Simulation summary

Compound, Symmetry, System, Theory, Remark, Result
β-gallium oxide, C2/m, "O_{i}-Zr_{Ga}, charge +1, on the Ga site with 6 O at 1.94 to 2.07 Å and the O site with 3 Ga at 1.84 to 1.94 Å, atom: O with 1 O at 1.53 Å, 1 Ga at 2.05 Å and 1 Zr at 2.12 Å, part of the defect", PBEsol ΔSCF on r2SCAN geometries, "such values missed their lab check; less sure, as charge may have moved towards the hole", core-level O 1s binding-energy shift (relative to the mean over O's sites in the perfect crystal) 1.72 eV
the reaction Ru(dmbd)(CO)3* → Ru(CO)3* + dmbd* on Ru(0001) precovered with 3.8 NH per nm², -, "1.59 nm² cell, dmbd: 2,3-dimethylbutadiene", r2SCAN+rVV10//rev-vdW-DF2, "the same calculation in rev-vdW-DF2 missed its lab check on clean surfaces' barriers; a ligand is bound by another atom than usual; a lower path may have been missed; only an estimate, as no saddle converged", activation barrier from the adsorbed reactant 1.88 eV
amorphous In-Ga oxide (In:Ga = 1:5), -, "O atom (bonded to 3 Ga at 1.88 to 1.96 Å), defect-free, quenched sample 4", r2SCAN with semicore states, such values missed their lab check; a learned potential made the glass, quadrupole coupling C_Q of ¹⁷O 6.79 MHz
o-hafnium oxide, Pca21, "V_{O}-Zr_{Hf}, charge +1, spin 1/2, on the O site with 3 Hf at a mean 2.10 Å, about C1 symmetry, nucleus: Hf with 6 O at 2.03 to 2.18 Å, 3.88 Å from the atom with the most spin", PBEsol on HSE06 geometries, the electron may be partly the host's own, net spin on the atom (in its Voronoi cell) 0.179 electrons
decomposition of adsorbed CHCHCHCHCHCO to adsorbed CHCHCHCHCH and adsorbed CO on the Rh(100) surface, -, -, optB88-vdW//rev-vdW-DF2, not checked against measurements, reaction energy (each species adsorbed separately) -0.44 eV
amorphous ternary oxide containing gallium and zinc in a mole ratio of 1 to 2, -, "O atom (bonded to 1 Ga and 2 Zn; 3.63 Å from the defect) at an O vacancy (charge 0; the missing O was bonded to 1 Ga and 2 Zn; nearest metals Zn at 1.3 Å, Ga at 1.6 Å, Zn at 2.2 Å, Zn at 3.4 Å and Ga at 3.4 Å)", HSE06 on r2SCAN geometries, such values missed their lab check; a learned potential made the glass, quadrupole coupling C_Q of ¹⁷O 5.29 MHz
silicon, -, "vanadium interstitial defect paired with substitutional gold, charge +1, spin 1/2, about C2v symmetry, nucleus: Si with 4 Si at 2.36 to 2.37 Å, 7.07 Å from the atom with the most spin, mean of 2 alike", DD-PBE0 on HSE06 geometries, the ground state is unsure; may be spin-contaminated; the isotropic part lacks core polarization, isotropic ²⁹Si hyperfine coupling a 23.0 MHz; axial ²⁹Si hyperfine coupling b (A∥ = a + 2b) 4.21 MHz
ordered Hf0.5Zr0.5O2, Pc, "W_{Hf}-F_{O}, polar orthorhombic phase, Hf and Zr in alternate (001) planes, charge 0, spin 3/2, on the O site with 2 Hf and 1 Zr at a mean 2.11 Å, about C1 symmetry, nucleus: Zr with 7 O at 2.04 to 2.29 Å, 3.42 Å from the atom with the most spin", r2SCAN on HSE06 geometries, hardly checked against measurements for such a metal; the isotropic part is numerically unsure by about 3 MHz; the isotropic part lacks core polarization; in a test radical the isotropic part was over 25% off the all-electron value, isotropic ⁹¹Zr hyperfine coupling a -4.37 MHz
vacancy-mediated diffusion of substitutional P paired with a vacancy on the Al sublattice along the Σ3 (112)[1-10] symmetric tilt boundary of CsCl-type IrAl, -, -, r²SCAN, not checked against measurements, "migration barrier (along [1-10]) 2.92 eV; migration barrier (along [11-1]) 3.36 eV; migration barrier in the easiest direction minus the bulk's 0.29 eV; migration barrier in the easiest direction minus the bulk's, plus the segregation energy -0.82 eV"
two adjacent substitutional C atoms on S sites within the same S layer of suspended single-layer 2H-WS2, -, -, rev-vdW-DF2, not checked against measurements, formation energy when neutral (from graphite and α-S) 7.26 eV
bulk ZnSe (F-43m) in which Cu substitutes for 6.25% of the Zn (N_Cu = 1.4×10²¹ cm⁻³), -, "periodic dopants in charge state q = 0, undoped lattice parameters from r2SCAN, w/o SOC", r²SCAN, not checked against measurements, shift on doping of the lowest level into which the valence band edge splits -0.471 eV; spectral weight of the lowest level into which the valence band edge splits 20 %; shift on doping of the second-lowest level into which the valence band edge splits 0.297 eV; spectral weight of the second-lowest level into which the valence band edge splits 77 %
extra O atom at an interstitial site near the amorphous HfO2/amorphous InGaZnO4 interface, -, "0.8 Å into the amorphous InGaZnO4 from interface 2, bonded to 1 Hf + 1 In + 1 O at charge +1, bonded to 1 Ga + 2 Hf at charge -2", HSE06, one site in one model; one charge is only metastable; the glass itself may hold the carrier; includes a wider rearrangement of the stack; the defect moves or rebonds away from this site; its depth differs with its charge; this method missed its lab check, transition level above valence band of amorphous InGaZnO4 (0/-1) 3.60 eV; transition level below conduction band of amorphous InGaZnO4 (0/-1) -0.98 eV; transition level above valence band of amorphous HfO2 (0/-1) 3.07 eV; transition level below conduction band of amorphous HfO2 (0/-1) 2.48 eV
V_O near the SiO2/relaxed Si0.5Ge0.5(001) interface, -, "0.1 Å into the Si0.5Ge0.5 from interface 1, total charge 0, reaction: Si-Si + H2 → Si-H + H-Si", RPBE, one path at one site in one model; the reactants have a lower arrangement; not checked against measurements, energy of the initial state relative to the neutral site alone and H2 in the gas 1.01 eV
a-In–Ga–Zn–O with cation ratio In:Ga:Zn = 2:1:2, -, "Ga atom (with a share of the trapped electrons; neighbours O at 1.91, 1.96 and 2.01 Å; nearest metal In at 2.78 Å; 1.56 Å from the defect) at an O vacancy with one H 2.2 Å away (charge -1; as H on metal; the missing O was bonded to 3 In and 1 Ga; the metals nearest to the vacant site are Ga at 1.6 Å, In at 2.2 Å, In at 2.5 Å, In at 2.5 Å and Ga at 3.4 Å)", r²SCAN, "not checked against measurements; a learned potential made the glass; it may ionize in a larger cell; metals trap two of the electrons, and in HSE06 such forms are almost never as stable as charge +1; without the cell's charged background, about 0.2 eV higher per unit of positive charge; with the core hole its sign may differ", initial-state Ga 1s binding-energy shift (relative to its element's mean in the defect-free film) 0.28 eV; initial-state Ga 1s binding-energy shift (relative to the same atom without the defect) 0.03 eV
initially clean Mo(110) with 3.6 Br atoms added per nm², -, "recoil ejection of Br from the surface, momentum imparted along the outward normal to the topmost atom, Br, held to the surface by 3 Br-Mo bonds, 0.84 nm² surface cell at 0 K", r2SCAN+rVV10 on r2SCAN geometries, the same calculation in r2SCAN missed its lab check on differences between elements' cohesive energies, frozen-atom removal energy (to take neutral Br far away with every atom frozen) 4.37 eV
heavily doped Si (Fd-3m) with Be substituting for 1.56% of the host atoms (7.7×10²⁰ cm⁻³), -, "periodic dopants in charge state q = 0, undoped lattice parameters from r2SCAN, w/o SOC", r²SCAN, the same calculation in HSE06 missed its lab check, calculated change in the band gap on doping (between the host-like band edges) -0.111 eV
bare Al(111), -, "band of the symmetric Al-Si stretch of Si bonded to three Al and two C (mixed with the motion of the slab's own bonds; one mode per cell) at the reacting site after the step SiMe3* → SiMe2* + Me* (earlier: SiMe3(NMe2) dissociates at its bond to NMe2), 1.1 nm² cell", rev-vdW-DF2, not checked against measurements; the product may have lower forms, "infrared intensity (per cell, field normal to the surface) 0.1 km/mol"
the gas-phase reaction TaCpCl4 → TaCl4 + Cp, -, -, ωB97M-V//PBE0-D3(BJ), not checked against measurements, Gibbs energy of reaction at 700 K and 1 bar 131 kJ/mol
bare Ir(111), -, "ordered monolayer of the thiol C2H6S (R-SH → RS* + ½ H2, R = ethyl), 5.24 molecules per nm², 1 per cell", rev-vdW-DF2, not checked against measurements, work function of the uncoated surface 5.79 eV
amorphous SiO2 surface carrying 4.1 × 10¹⁴ OH/cm², -, "band of the scissor of CH2 bonded to two C (one mode per cell) at the reacting site before the step O-H* + O-Ru(EtCp)* → (O)2Ru* + EtCpH (earlier: Ru(EtCp)(dmpd) binds at O-H and loses dmpd as Hdmpd; dmpd = 2,4-dimethylpentadienyl), 1.5 nm² per periodic cell", rev-vdW-DF2, "such values missed their lab check in r2SCAN+rVV10; one small patch, and a learned potential made the glass", harmonic wavenumber 1419 cm-1
Sb2Te3, -, "recoiling Te atom, tetradymite structure, bonded to 3 Sb, 140-atom cell at 0 K, at r2SCAN+rVV10's lattice, kicked about 3° off [0001], 53° from pointing at a bonded neighbour, on a line that passes 2.3 Å from the Te atom 3.8 Å ahead, one trajectory after a recoil of 11.9 eV", r2SCAN molecular dynamics, -, potential energy over the perfect crystal's (at 884.1 fs) 5.33 eV; potential energy over the perfect crystal's (at 1319.1 fs) 4.06 eV
A-type lanthanum oxide, -, "point defect Bi_{La}, net magnetization 0 μB (q = 0), 1 μB (q = -1), metastable geometry for q = 0", HSE06, one charge is never the lowest (negative U); such energies were too low in their lab check, vertical photoionization energy (electron release from charge -1) 2.66 eV
ordered Mg0.25Zn0.75Se, P-43m, "point defect Mo_{Zn}, ordered phase of the alloy", HSE06, -, highest stable charge 2 e
CH3OH(ads) on the mixed Si–Ti termination of C54-TiSi2(131) (unit cell edges a < b < c), -, -, detailed balance with unit sticking on r2SCAN+rVV10//rev-vdW-DF2, the same calculation in rev-vdW-DF2 missed its lab check on binding energies, log10 of the desorption rate constant in s⁻¹ (200 °C) 1.5; log10 of the desorption rate constant in s⁻¹ (300 °C) 4.0; log10 of the desorption rate constant in s⁻¹ (400 °C) 5.7